Simulation summary

crystal & space group & experiment & functional & remark & ratio of the lattice thermal conductivity in HSE06 at 300 K in the best direction to that in the worst & lattice thermal conductivity in HSE06 at 300 K in the worst direction [W/(m K)] & mean lattice thermal conductivity at 300 K by the Boltzmann equation in HSE06 [W/(m K)] \\
\hline
Sr2CuTeO6 & I4/m & - & Boltzmann equation in the hybrid HSE06 & without scattering by spins & 1.28 & 1.76 & 2.08 \\
Y3GaTe2 & Immm & - & Boltzmann equation in the hybrid HSE06 & without scattering by electrons; metallic, and in good metals electrons carry most of the heat; the lattice part leaves out scattering by electrons, so may be too high & 1.29 & 11.94 & 13.28 \\
V$_{4}$NiCuO$_{12}$ & C2, No. 5 & - & Boltzmann equation in the hybrid HSE06 & without scattering by spins & 1.6 & 1.84 & 2.32 \\
copper(II) metavanadate & P$\bar{1}$, No. 2 & - & Boltzmann equation in the hybrid HSE06 & without scattering by spins & 2.48 & 2.33 & 4.12 \\
RuGd$_{2}$LiO$_{6}$ & P2$_{1}$/c, No. 14 & - & Boltzmann equation in the hybrid HSE06 & without scattering by spins & 1.05 & 2.80 & 2.87 \\
RuLaCa$_{2}$O$_{6}$ & Pc, No. 7 & - & Boltzmann equation in the hybrid HSE06 & without scattering by spins & 1.05 & 1.95 & 1.99 \\
gadolinium orthovanadate & I4$_{1}$/amd, No. 141 & thermal conductivity = 9.9 W/(m K) (zircon, single crystal, along a, 300 K, undoped) & Boltzmann equation in the hybrid HSE06 & without scattering by spins & 1.26 & 7.10 & 7.71 \\
manganese(II) metasilicate & C2/c, No. 15 & - & Boltzmann equation in the hybrid HSE06 & without scattering by spins & 2.9 & 1.69 & 2.79 \\